Q: What does r²SCAN+rVV10 give for RuO4 adsorbed on a full inhibitor layer of HCOOH (bound by HCOOH + OH* → CHO2* + H2O; 1.4 per nm²) on amorphous SiO2 with a methylated surface, used as a model of SiOCH, having 2.8 Si-CH3 and 1.4 OH per square nanometer (lateral cell area: 1.45 nm²) (remark: not checked against measurements; one patch of a glass that a learned potential made; the slab may have a lower form)?
A: The molecular adsorption energy (negative if bound) is -0.56 eV.